Mn2Fe3Si5 (P4/mnc, no. 128) by r2SCAN meta-GGA (remark: the magnetic order is undecided) → largest site-resolved magnetic moment 3.26 Bohr magnetons, J_s 0.09 T, Fermi-level spin polarization magnitude 7 %, energy of the lowest non-ferromagnetic order relative to the ferromagnetic state -25 meV per magnetic atom
MnN (F-43m, no. 216) by r2SCAN+rVV10 → largest site-resolved magnetic moment 2.80 Bohr magnetons, J_s 0.00 T, Fermi-level spin polarization magnitude 0.00 %, energy of the lowest non-ferromagnetic order relative to the ferromagnetic state -150.5 meV per magnetic atom; vs observed: MnN (θ, tetragonally distorted rocksalt, I4/mmm): ordered moment 3.3 μB (for Mn, 298 K, neutron powder diffraction)
ScNbCo2Si2 (Pmn2_1, no. 31) by r2SCAN meta-GGA (remark: the magnetic order is undecided) → largest site-resolved magnetic moment 0.76 Bohr magnetons, J_s 0.21 T, Fermi-level spin polarization magnitude 4 %, energy of the lowest non-ferromagnetic order relative to the ferromagnetic state 3 meV per magnetic atom
MgNi4O8 (R-3m, no. 166) by r2SCAN+U → largest site-resolved magnetic moment 1.70 Bohr magnetons, J_s 0.00 T, energy of the lowest non-ferromagnetic order relative to the ferromagnetic state -5 meV per magnetic atom
YbIr3Ge2 (Imma) by r2SCAN meta-GGA → largest site-resolved magnetic moment 0.38 Bohr magnetons, J_s 0.00 T, Fermi-level spin polarization magnitude 0.00 %, energy of the lowest non-ferromagnetic order relative to the ferromagnetic state -12 meV per magnetic atom
Fe6CoAu2 (I4/mmm) by r2SCAN meta-GGA → largest site-resolved magnetic moment 3.08 Bohr magnetons, J_s 1.86 T, Fermi-level spin polarization magnitude 46 %, energy of the lowest non-ferromagnetic order relative to the ferromagnetic state 5 meV per magnetic atom
Ti5Tc4Co2 (Cmcm, no. 63) by r2SCAN meta-GGA → largest site-resolved magnetic moment 1.14 Bohr magnetons, J_s 0.00 T, Fermi-level spin polarization magnitude 0.00 %, energy of the lowest non-ferromagnetic order relative to the ferromagnetic state -20 meV per magnetic atom
Be2B5C5 (P2_1/m, no. 11) by r2SCAN meta-GGA → largest site-resolved magnetic moment 0.17 Bohr magnetons, J_s 0.00 T, Fermi-level spin polarization magnitude 0.00 %, energy of the lowest non-ferromagnetic order relative to the ferromagnetic state -9 meV per magnetic atom
TiAl (C2/m, no. 12) by r2SCAN meta-GGA (remark: the magnetic order is undecided) → largest site-resolved magnetic moment 0.40 Bohr magnetons, J_s 0.00 T, Fermi-level spin polarization magnitude 0.00 %, energy of the lowest non-ferromagnetic order relative to the ferromagnetic state -2.1 meV per magnetic atom
Sr2FeTiO6 (Fm-3m) by r2SCAN meta-GGA (remark: the magnetic order is undecided) → largest site-resolved magnetic moment 3.25 Bohr magnetons, J_s 0.00 T, Fermi-level spin polarization magnitude 0.00 %
KCr6Te8 (P-3) by r2SCAN meta-GGA → largest site-resolved magnetic moment 3.54 Bohr magnetons, J_s 0.61 T, Fermi-level spin polarization magnitude 100 %, energy of the lowest non-ferromagnetic order relative to the ferromagnetic state 54 meV per magnetic atom
KIn3Cr2V2Cl12 (C2, no. 5) by r2SCAN meta-GGA → largest site-resolved magnetic moment 3.40 Bohr magnetons, J_s 0.00 T, energy of the lowest non-ferromagnetic order relative to the ferromagnetic state -4 meV per magnetic atom